PrOs4P12 in Im-3 was studied in r²SCAN, from the Fermi surface, where its direction-averaged plasma frequency equals 1.69 eV.
Within r2SCAN meta-GGA, Nb$_2$BaSi$_4$O$_{14}$ in Cmm2, no. 35 is found to have a theoretical band gap E$_g$ of 4.03 eV.